Calculated properties

At the r²SCAN on HSE06 geometries level, B on Ga's site next to B on Ga's site in wurtzite GaN [P63mc] (charge +1, spin 1/2, about C1 symmetry) shows a net spin on all the B atoms of -0.02 electrons, a net spin on all the Ga atoms of 0.00 electrons and a net spin on all the N atoms of 1.02 electrons.